{"formula": "Ca4Cu3Al", "sg": "Cm", "xc": "DFT (r2SCAN)", "magnetic moment [μB/atom]": 0.00}
{"formula": "MnV2O5", "sg": "Cmcm", "xc": "r²SCAN+U", "magnetic moment [μB/atom]": 0.00}
{"formula": "BaNi5B2", "sg": "Immm", "xc": "DFT (r2SCAN)", "magnetic moment [μB/atom]": 0.00}
{"formula": "Ba3O", "sg": "R-3", "xc": "DFT (r2SCAN)", "magnetic moment [μB/atom]": 0.27}
{"formula": "Zn16Si16Sb31N", "sg": "C2", "xc": "HSEsol", "magnetic moment [μB/atom]": 0.00}
{"formula": "ZrCoNi", "sg": "Imma", "xc": "DFT (r2SCAN)", "magnetic moment [μB/atom]": 0.00}
{"formula": "CuGa5O8", "sg": "F-43m", "xc": "r²SCAN+rVV10", "magnetic moment [μB/atom]": 0.00}
{"formula": "Li4Sc2O5", "sg": "R3m", "xc": "DFT (r2SCAN)", "magnetic moment [μB/atom]": 0.00}
{"formula": "Dy6TmS8", "sg": "Fm-3m", "xc": "DFT (r2SCAN)", "remark": "4f moments left out", "magnetic moment [μB/atom]": 0.00}
{"formula": "YAgSn", "sg": "P-62m", "xc": "DFT (r2SCAN)", "magnetic moment [μB/atom]": 0.00}
{"formula": "Nb2Co3Ge", "sg": "P63/mmc", "xc": "r²SCAN+rVV10", "magnetic moment [μB/atom]": 1.06}
{"formula": "monoclinic lithium zirconate", "sg": "C2/c", "xc": "r²SCAN0", "magnetic moment [μB/atom]": 0.00}
{"formula": "2H-copper gallium oxide", "xc": "DFT (r2SCAN)", "magnetic moment [μB/atom]": 0.00}
{"formula": "Ag2CdSiSe4", "sg": "I-42m", "xc": "HSE06+D3", "magnetic moment [μB/atom]": 0.00}
{"formula": "Nb3SbTe3", "sg": "P63/m", "xc": "DFT (r2SCAN)", "magnetic moment [μB/atom]": 0.00}
{"formula": "silicon disulfide", "sg": "P42/nmc", "xc": "HSE06+D3", "magnetic moment [μB/atom]": 0.00}